Calculated properties

With DFT-r2SCAN, we obtain for the Co-Ni compound CoNi2 [Immm, No. 71] an absorption cross section per unit volume of a small sphere in water from 400 to 700 nm of 12 μm²/μm³ and an absorption cross section per unit volume of a small sphere in water from 700 to 1350 nm of 3.4 μm²/μm³.

Calculations on the Fe-Co compound FeCo5 [P4/mmm, No. 123] with DFT-r2SCAN yield an absorption cross section per unit volume of a small sphere in water from 400 to 700 nm of 14 μm²/μm³ and an absorption cross section per unit volume of a small sphere in water from 700 to 1350 nm of 4.5 μm²/μm³.

Calculations on Mn2FeAuN (manganese iron gold nitride) [P4/mmm, No. 123] with DFT-r2SCAN yield an absorption cross section per unit volume of a small sphere in water from 400 to 700 nm of 14 μm²/μm³ and an absorption cross section per unit volume of a small sphere in water from 700 to 1350 nm of 5.8 μm²/μm³.

With DFT-r2SCAN, we obtain for the Cu-Au compound Cu4Au [C2/m, No. 12] an absorption cross section per unit volume of a small sphere in water from 400 to 700 nm of 28 μm²/μm³ and an absorption cross section per unit volume of a small sphere in water from 700 to 1350 nm of 1.6 μm²/μm³.

Calculations on the Zr-Co-Al compound ZrCo4Al [F-43m, No. 216] with DFT-r2SCAN yield an absorption cross section per unit volume of a small sphere in water from 400 to 700 nm of 13 μm²/μm³ and an absorption cross section per unit volume of a small sphere in water from 700 to 1350 nm of 4.2 μm²/μm³.

With r2SCAN+rVV10, we obtain for RbPdSe [C2/m] an absorption cross section per unit volume of a small sphere in water from 400 to 700 nm of 14 μm²/μm³ and an absorption cross section per unit volume of a small sphere in water from 700 to 1350 nm of 6.1 μm²/μm³.

Calculations on Ag2IrO5 (silver iridium oxide) [C2/c, No. 15] with DFT-r2SCAN yield an absorption cross section per unit volume of a small sphere in water from 400 to 700 nm of 43 μm²/μm³ and an absorption cross section per unit volume of a small sphere in water from 700 to 1350 nm of 6.4 μm²/μm³.

Calculations on V2Rh6Ir [C2/m] with DFT-r2SCAN yield an absorption cross section per unit volume of a small sphere in water from 400 to 700 nm of 6.3 μm²/μm³ and an absorption cross section per unit volume of a small sphere in water from 700 to 1350 nm of 1.9 μm²/μm³.